DFT results

Ca2MgPt2 (space group Immm) by r2SCAN -> states at the Fermi level per eV per atom of its element (Ca 3d) 0.34, states at the Fermi level per eV per atom of its element (Pt 5d) 0.14
Sc4TeS2 (space group Cmcm) by r2SCAN -> permittivity at 633 nm (ε1) -4.3, permittivity at 633 nm (ε2) 14
Ta6Mo5Au (space group Immm) by r2SCAN -> interband ε2 (3 eV) 19, interband ε2 (5 eV) 16
NiPt2Zn (space group Cmmm) by r2SCAN -> energy of formation -0.38 eV/atom
C18H20CuN2O4 (space group P-1) by r²SCAN+rVV10 -> mean Bader charge (N) -0.71 e, mean Bader charge (H) 0.10 e, mean Bader charge (Cu) 1.14 e, mean Bader charge (C) 0.12 e, mean Bader charge (O) -1.00 e
RbIF4 (space group C2/c) by r²SCAN shifted to the HSE06 gap -> refractive index at long wavelengths 1.61, electronic permittivity 2.60, refractive index at 589 nm 1.64, birefringence at long wavelengths 0.126, birefringence at 589 nm 0.135, Abbe number 35
TaMoCo4 (space group P-3m1) by r2SCAN -> log moment slope with log volume 1.73, hydrostatic bulk modulus 216 GPa
SnSb3 (space group Pmm2) by r²SCAN+rVV10 -> electrons per atom (filled shells, Sn 5s) 1.6, band centre from the Fermi level (filled shells, Sn 5s) -6.90 eV, electrons per atom (filled shells, Sn 5p) 2.4, band centre from the Fermi level (filled shells, Sn 5p) -3.38 eV, electrons per atom (filled shells, Sb 5s) 1.7, band centre from the Fermi level (filled shells, Sb 5s) -9.24 eV
MnRh3As4 (space group Pm) by r2SCAN (remark: metallic, and in good metals electrons carry most of the heat) -> bulk over shear modulus 1.90, longitudinal sound speed 4.80 km/s, transverse sound speed 2.67 km/s, mean sound speed 2.98 km/s, Debye temperature 354 K, minimum lattice thermal conductivity 0.90 W/(m K)
NiIn2SnO6 (space group R3) by HSE06 -> calculated least direct gap 2.83 eV, calculated band gap with spin-orbit coupling 2.82 eV
BaLaCoO4 (space group Cm) by r²SCAN+U -> field gradient Vzz (Ba) -1.37 ×10²¹ V/m², field gradient's asymmetry (Ba) 0.62, quadrupole coupling size (Ba) 7.81 MHz, highest NQR line (Ba) 4.15 MHz, field gradient Vzz (La) -10.6 ×10²¹ V/m², field gradient's asymmetry (La) 0.09
Cu6AgAu5 (space group Cmmm) by r2SCAN -> mean Bader basin volume (Cu) 11.2 Å³, mean Bader basin volume (Ag) 15.6 Å³, mean Bader basin volume (Au) 18.3 Å³
PdAu5Zn6 (space group Immm) by r2SCAN -> plasma frequency 8.36 eV, rms Fermi velocity 12.8 ×10⁵ m/s, resistivity times mean free path 9.26 ×10⁻¹⁶ Ω m², lowest plasma frequency 7.92 eV, highest plasma frequency 8.63 eV, resistivity times mean free path along best axis 8.74 ×10⁻¹⁶ Ω m²
Ta3MnGa2C2 (space group P3m1) by r2SCAN -> energy of formation -0.45 eV/atom
LiBa3Ru2O9 (space group Cmcm) by r2SCAN -> electron mass (along a) 2.4 m_e, electron mass (along c) 25 m_e, electron mass (along b) 43 m_e
Ba2AuGe3 (space group Fmmm) by r2SCAN -> interband ε2 (0.5 eV) 23, interband ε2 (0.75 eV) 32, interband ε2 (1 eV) 20, interband ε2 (1.25 eV) 15, interband ε2 (1.5 eV) 14, interband ε2 (2 eV) 15
Ti6PdC4 (space group Cmcm) by r2SCAN -> states at the Fermi level 0.35 per eV per atom
Li4SnSb2 (space group R-3m) by HSE06 -> calculated least direct gap 1.15 eV, calculated band gap with spin-orbit coupling 0.71 eV, calculated least direct gap with spin-orbit coupling 0.96 eV
Sc4PS4 (space group I4/m) by r2SCAN -> elastic constant (C16) -15.8 GPa
Y8CuAg2 (space group C2/m) by r2SCAN -> states at the Fermi level per eV per atom of its element (Y 4d) 0.97, states at the Fermi level per eV per atom of its element (Cu 3d) 0.21, states at the Fermi level per eV per atom of its element (Ag 4d) 0.057
Cs2ZnPo2 (space group Ibam) by r²SCAN+rVV10 -> electrons per atom (filled shells, Cs 5p) 6.0, band centre from the valence band top (filled shells, Cs 5p) -8.67 eV, electrons per atom (filled shells, Zn 3d) 10, band centre from the valence band top (filled shells, Zn 3d) -6.46 eV, electrons per atom (filled shells, Po 6p) 5.2, band centre from the valence band top (filled shells, Po 6p) -1.09 eV
MgTiPt2 (space group P4/mmm) by r2SCAN -> mean Bader charge (Mg) 1.60 e, mean Bader charge (Ti) 1.50 e, mean Bader charge (Pt) -1.55 e
RaVS3 (space group Cmc2_1) by r2SCAN -> volume 24.3 Å³/atom
CrMn2Ni (space group P4/mmm) by r2SCAN -> nearest neighbours (Mn–Ni) 2.54 Å, nearest neighbours (Cr–Mn) 2.60 Å